First-principles data

NaAlNBr (R3m), at 2 GPa by DFT-PBEsol -> calculated Eg 0.0 eV
trigonal ordered WSe1.5Te0.5 (No. 156), +1% isotropic strain within the (0001) plane by rev-vdW-DF2 -> calculated Eg 0.8 eV